Computed values

Calculations on the aqueous equilibrium [Zn(C4H5O6)(H2O)4]⁺ + H2O ⇌ [Zn(C4H4O6)(H2O)5] + H⁺ (ligand, in any protonation state: L-tartrate) with ωB97M-V/SMD//B3LYP-D4 with no outer waters and a literature proton hydration energy (remark: this method missed its lab check; the method's mean absolute error on like measurements is 4.1 log units) yield a pKa value at 25 °C of 0.8 and a standard Gibbs energy of reaction (Δ$_{r}$G°) at 25 °C of 4.4 kJ/mol.
With LAK on r2SCAN geometries, we obtain for β-Ga$_{2}$O$_{3}$ (C2/m) containing Zr_Ga defects at 9.5×10²⁰ cm⁻³ (2.5% of all Ga sites) (periodic array of neutral dopants, site beside 6 O, at the undoped r2SCAN lattice, no spin-orbit coupling) (remark: not checked against measurements) a Fermi level relative to the conduction band minimum of 0.992 eV.
With a mean-field microkinetic model on r2SCAN+rVV10//rev-vdW-DF2 (worse than guessing on published processes), we obtain for thermal ALD of Ru on Ru(10-11) from Ru(tmm)(CO)3, then H2O (doses: 10 Pa for 2 s then 100 Pa for 10 s, with 5 s purges, tmm: trimethylenemethane) (remark: this model missed its lab check; the model has no sink for the precursor's carbon, so any that stays limits growth; self-limited growth) a net growth per cycle (GPC) of Ru at 300 °C of 3.5 atoms/nm² and a net growth per cycle (GPC) of Ru at 400 °C of 4.0 atoms/nm².
Calculations on MnP-type palladium monosilicide [Pnma] with r2SCAN + SOC + Boltzmann transport (remark: the same calculation in r2SCAN missed its lab check) yield a ρ$_{a}$(673 K), phonon-limited of 29.7 μΩ·cm, an electron-phonon resistivity at 673 K along [010] of 41.8 μΩ·cm, a c-axis phonon-limited resistivity at 673 K of 39.3 μΩ·cm and a direction-averaged phonon-limited resistivity at 673 K of 36.1 μΩ·cm.
With r2SCAN ΔSCF on r2SCAN+rVV10 geometries, we obtain for a Ti atom (bonded to 4 F, and to 2 O of the surface) of intact adsorbed TiF4 on α-cristobalite SiO2(101) with 4.9 single silanols per nm² (coverage 0.61 per nm²) (remark: not checked against measurements; less sure, as electrons probably drifted into a level that the hole pulls down; less sure for a transition metal in a compound) an E$_{B}$(Ti 2p3/2) − E$_{B}$(Ti 2p3/2 of Ti bonded to 4 F in gas-phase TiF$_{4}$) of -1.46 eV and a screening contribution to the Ti 2p3/2 binding energy shift with respect to Ti bound to 4 F atoms in gaseous TiF$_{4}$ of -1.38 eV.
With HSE06 (relaxed in HSE06), we obtain for V_O in a-InGaZnO$_{4}$ (168-atom sample no. 8) (remark: a learned potential made the glass; not checked against measurements; the RPA puts such levels lower in energy; corrected for the glass's own relaxation) an energy separation E$_{C}$ − E$_{T}$ for the +2/0 transition between the lowest-energy sites of the two charge states of -0.07 eV.
With r2SCAN+rVV10, we obtain for NH$_{3}$ on an otherwise clean Cu(100) surface (coverage 0.99 per nm², intact) a slab deformation energy of 0.06 eV, a deformation energy of the adsorbate of 0.00 eV, an interaction energy of adsorbate and substrate frozen in their adsorbed geometries of -0.95 eV, a non-local dispersion part of the adsorption energy of -0.15 eV, an adsorption-induced change in zero-point energy of 0.09 eV and a harmonic wavenumber of the highest-frequency adsorbate mode of 3547 cm⁻¹.
Calculations on PbAgLu [P-62m] (r2SCAN structure) with r2SCAN + SOC + Boltzmann transport with a constant relaxation time (remark: the same calculation in r2SCAN missed its lab check on Hall coefficients for a constant mean free path; so anisotropic that a polycrystal's value can lie far from the mean) yield a low-field ordinary Hall constant at 295 K for a field applied along the a direction (positive if hole-like) of -42.4 ×10⁻¹⁰ m³/C, a low-field ordinary Hall coefficient R$_{H}$ at 295 K for B ∥ c of 77.1 ×10⁻¹⁰ m³/C and an ordinary R$_{H}$ at 295 K (low-field limit, directional average, negative if electron-like) of -2.61 ×10⁻¹⁰ m³/C.
Calculations on the CF⁻ + CH channel of dissociative attachment to C$_{2}$HF in the gas phase (parent molecule: fluoroacetylene) with r2SCAN-D4//ωB97X-D3(BJ) (remark: not checked against measurements) yield a thermodynamic threshold (T = 0 K) of 6.88 eV.
Calculations on the (1 1 1) surface of RuSi (ruthenium monosilicide) [Pm-3m] (outer planes as cut: Ru/Si/Ru/Si at depths of 0.0/0.8/1.7/2.5 Å) with RPBE//rev-vdW-DF2 (remark: not checked against measurements) yield a surface energy σ (at mid-range chemical potentials) of 1.88 J/m².
With DFT (LDA), we obtain for wurtzite GaN ((0001) film at +3% biaxial strain) (remark: not checked against measurements) a longitudinal sound velocity v$_{33}$^D of 7.74 km/s.
With DFT-PBEsol, we obtain for Ga$_{0.75}$Sc$_{0.25}$N with 8.33% cation-site Lu doping in the layered-hexagonal (h-BN-type) phase, layers held planar (stress-free, one quasi-random Ga32Sc12Lu4N48 cell) (remark: not checked against measurements) a ΔE relative to wurtzite of 194.3 meV per formula unit.
Calculations on a surface Al atom (bonded to 3 O, and to I of the adsorbate; 0.6 Å above the adsorbate-free surface's top heavy atom; one of 2 alike) beside reacted SiH2I2 (split into SiH (on O), H (on Al) and 2 × I (on Al)) on bare α-Al2O3(0001) (coverage 0.73 per nm²) with HSE06 ΔSCF on r2SCAN+rVV10 geometries (remark: its lab check passed, but had no case like this; its calibration, in a metal, may not carry over; other products may be lower) yield an Al 2p3/2 binding energy (referenced to the vacuum level of the adsorbate-free surface, calibrated to one measured line) of 78.16 eV.
With r2SCAN+rVV10, we obtain for one Co atom on a suspended graphene membrane with a four-atom pore made by removing one C and the three atoms bonded to it (remark: this method missed its lab check) a binding energy at the global-minimum site with respect to the free atom, positive if bound of 3.94 eV, an energy at the most stable site relative to bulk Co of 0.95 eV and a relative energy of the deepest site (zero: adatom on pristine sheet) of -3.12 eV.
Calculations on interstitial H in amorphous Ga2O3 (180-atom sample no. 2, Fermi level at the conduction band minimum, against ½H2) with DD-PBE0 (remark: a learned potential made the glass; not checked against measurements; includes a lasting rearrangement of the glass) yield an E$_{form}$ at the most stable site (OH beside 2 trapped e⁻, q = -1) of -0.44 eV.
With PBEsol ΔSCF on r2SCAN+rVV10 geometries, we obtain for a surface O atom (bonded to Zr, and to Zr of the adsorbate; 0.6 Å above the adsorbate-free surface's top heavy atom) beside the adsorbed product of the step (O)2Zr(NMe2)2* + H2O → (O)2Zr(NMe2)(OH)* + HNMe2 (earlier: Zr(NMe2)4 binds at O-H and loses NMe2 as HNMe2, then the grafted group loses NMe2 as HNMe2 to another O-H) on hydroxylated monoclinic ZrO2(-111), with 4.5 bridging OH per nm² (coverage 0.75 per nm²) (remark: its lab check passed, but had no case like this; the product may have lower forms) an O 1s binding energy (referenced to the vacuum level of the adsorbate-free surface, calibrated to one measured line) of 534.01 eV and an O 1s binding energy shift relative to the substrate peak of -0.82 eV.
With rev-vdW-DF2, we obtain for CHCHC* dissociation to CCHC* + H* at the (0001) surface of cobalt a breaking C-H bond distance at the TS of 1.72 angstrom, a magnitude of the TS imaginary frequency with the slab atoms held fixed of 740 cm⁻¹, a net QTAIM charge on the adsorbate in the transition state of -1.00 e and a ZPE correction to E$_{a}$,fwd of -0.13 eV.
Calculations on O$_{3}$/fluorinated rutile-TiO$_{2}$(110) (F_t 5.2 nm⁻², F_br 5.2 nm⁻²) (coverage 0.87 per nm², intact) with RPBE-D3//r2SCAN+rVV10 (remark: not checked against measurements; depends on the slab's thickness; the surface is metastable, as it has a lower form) yield an adsorption energy, defined as E(adsorbate/surface) − E(surface) − E(free adsorbate) of -0.12 eV.
With a mean-field microkinetic model on RPBE//rev-vdW-DF2 (worse than guessing on published processes), we obtain for Mo(acac)3-based thermal ALD of molybdenum on molybdenum (110) with HCHO as the reactant gas (doses: 10 Pa for 2 s then 100 Pa for 10 s, with 5 s purges, acac: acetylacetonate) (remark: this model missed its lab check; the precursor already loosens a ligand as it lands; the model has no sink for the precursor's carbon, so any that stays limits growth; saturation is unsure, as dense layers rebuild the surface; no growth of Mo, with solid C favoured; that may be false, as this functional puts deposition too far uphill) a net growth per cycle (GPC) of Mo at 100 °C of 0.00 atoms/nm², a net growth per cycle (GPC) of Mo at 300 °C of 0.00 atoms/nm² and a net growth per cycle (GPC) of Mo at 400 °C of 0.00 atoms/nm².
Calculations on one Fe atom on a free-standing octahedral (1T) PtS$_{2}$ monolayer missing one S atom from the upper face and a nearest S atom from the lower face (where it lands) with r2SCAN+rVV10 (remark: this method missed its lab check) yield a distance of the atom from the monolayer mid-plane of 1.33 angstrom.
With rev-vdW-DF2//r2SCAN+rVV10, we obtain for the reaction N(surface) + 3/2 Cl2(g) → 3 Cl(surface) + 1/2 N2(g) on initially bare TiN(111), ending in Ti, after replacing 1.1 N per nm² by 3 Cl each (0.93 nm² cell) (remark: not checked against measurements; its electronic state is in doubt) an average ΔE of reaction over the coverage range from zero to the present coverage of -7.90 eV.
Calculations on the gas-phase reaction CH3CH(CH3)NHCCH → CH3CHNHCCH + CH3 with a collision-limit estimate on ωB97M(2)//PBE0-D3(BJ) with Lindemann falloff (remark: not checked against measurements) yield a log10 of the upper limit to the rate constant in s⁻¹ at 300 °C in 100 Pa of N$_{2}$ of -13.0.
With DFT-HSE06, we obtain for free-standing 2H-WSe$_{2}$ monolayer with W at the Se site (remark: such values missed their lab check) an ε(-/0) − E$_{v}$ of 1.55 eV, an E$_{c}$ − ε(-/0) of 0.52 eV and a vacuum-aligned ε(0/-1) of -3.92 eV.
With DD-RSH-CAM, we obtain for silicon on the beryllium site in wurtzite beryllia (remark: the host's gap may be too wide) an ε(0/2+) − E$_{v}$ of 7.94 eV, an E$_{c}$ − ε(0/2+) of 3.73 eV, an ε(2-/0) − E$_{v}$ of 9.23 eV and an E$_{c}$ − ε(2-/0) of 2.45 eV.